First-principles data

* Mg4ZnS3Se2 (R3m): PBEsol static permittivity 7.5